Q: What does HSE06 give for the complex formed by a substitutional S atom and a substitutional S atom in cubic diamond (C)?
A: The transition level above valence band (-1/-2) is 4.97 eV and the transition level below conduction band (-1/-2) is 0.34 eV.

Task: estimate the HSE06 result for H in an interstitial position in Be2SeS in I-42d.
Answer: transition level above valence band (+1/-1) 1.89 eV and transition level below conduction band (+1/-1) 1.80 eV

Task: estimate the HSE06 result for an Ag-site vacancy in SnAg2GeS4 in Pmn21.
Answer: transition level above valence band (0/-1) 0.03 eV and transition level below conduction band (0/-1) 2.16 eV

Task: estimate the HSE06 result for the (111) surface of GdPtSb in F-43m (ending in Sb over Pt, from the bulk band edges).
Answer: ionization energy 5.07 eV

Q: What does r²SCAN with HSE06 band edges give for interstitial Ga in Ga7BN8 in Cm (in the growth that favours it most) (remark: further charges may be stable)?
A: The formation energy with Fermi level at valence band top (charge +3) is -2.30 eV, the formation energy with Fermi level at valence band top (charge +2) is 0.25 eV, the formation energy with Fermi level at valence band top (charge +1) is 3.42 eV and the formation energy with Fermi level at valence band top (charge 0) is 6.78 eV.

Q: What does r²SCAN give for a (110)-oriented surface of WRh2O6 in P42/mnm (terminated by O (out of 3 O) over 2 O (out of 3 O) and Rh4W2O6)?
A: The surface energy is 1.38 J/m2.

Task: estimate the r²SCAN+rVV10 result for the (001) surface of C8H16FeN4Na2O4S2 in P21/c (ending in 2 H (out of CH2) over C (out of CH2), H, H, HN, H, H, CO, C, S, HO, N, C, Na2Fe, C, N, HO, S, C, CO, H, H, HN, H, H, CH2, CH2 and H).
Answer: theoretical gap at face 3.35 eV

Q: What does r²SCAN+rVV10 give for a (100)-oriented surface of In3Cu3SiSe8 in P-4 (terminated by half a layer of CuIn2 over 2 Se, from the bulk band edges)?
A: The ionization energy is 5.34 eV.

Q: What does r²SCAN with HSE06 band edges give for Sb on S's site in RhSbS3 in Pnma (site 4c at 0.5 0.25 0.6, in the growth that favours it most)?
A: The formation energy with Fermi level at valence band top (charge 0) is 2.10 eV and the formation energy with Fermi level at valence band top (charge -1) is 2.12 eV.

Task: estimate the r²SCAN result for the complex formed by C on the O site and H in an interstitial position in beta-Ga2O3.
Answer: metastable transition level above valence band (+4/+3) 0.31 eV, metastable transition level above valence band (+3/+2) 1.64 eV, metastable transition level above valence band (+2/+1) 1.09 eV, metastable transition level above valence band (+1/0) 1.64 eV and metastable transition level above valence band (0/-1) 1.72 eV

Q: What does r²SCAN with HSE06 band edges give for S on the F site in SnYF7 in P21/c (site 4e at 0.02 0.74 0.95) (remark: further charges may be stable)?
A: The transition level above valence band (+3/+2) is 1.75 eV, the transition level below conduction band (+3/+2) is 5.91 eV, the transition level above valence band (+2/+1) is 2.84 eV, the transition level below conduction band (+2/+1) is 4.83 eV, the transition level above valence band (+1/0) is 3.23 eV and the transition level below conduction band (+1/0) is 4.44 eV.

Task: estimate the r²SCAN+rVV10 result for a (211)-oriented surface of Bi3La4 in I-43d (terminated by La over La and Bi).
Answer: work function 2.50 eV